Simulation summary

1. niobium at the (11-23)[1-100] symmetric tilt grain boundary in hcp ruthenium, substituted for the most compressed Ru atom, one solute atom per 0.83 nm² of grain boundary: r²SCAN (remark: this method missed its lab check) impurity segregation energy with respect to the substitutional position in bulk Ru (negative = attractive) -0.04 eV
2. fluorine at the coincidence-lattice interface between Ru(0001) and the O-terminated (0001) face of α-quartz SiO2, 0.82 nm² of interface per solute atom, surface cell ratio 13:4, relative rotation 13.9°, residual SiO2 strain -0.9% / -0.9%: r²SCAN (remark: not checked against measurements; an idealized interface, with no sites tried inside the SiO2; a lower, rearranged form isn't counted; may depend strongly on the coverage) segregation energy at the most stable site, relative to a substitutional site in bulk Ru (negative = favorable segregation) -4.03 eV
3. interfacial In in the Ru(0001)/Ti-TiN(111) coincidence interface (Ti-terminated TiN), 1.01 nm² of interface per solute atom, surface cell ratio 16:13, relative rotation 13.9°, residual TiN strain 0.3% / 0.3%: RPBE (remark: not checked against measurements; an idealized interface, with no sites tried inside the TiN) segregation energy at the most stable site, relative to a substitutional site in bulk Ru (negative = favorable segregation) -0.71 eV
4. tin segregated at the Ru(0001)∥Ta-terminated WC-type TaN(0001) coincidence interface, substitution at the most open Ru site, coverage one solute per 1.01 nm², 16 and 13 surface cells matched, relative rotation 13.9°, TaN strained 2.2% and 2.2%: r²SCAN (remark: not checked against measurements; an idealized interface, with no sites tried inside the TaN) impurity segregation energy with respect to the substitutional position in bulk Ru (negative = attractive) -0.46 eV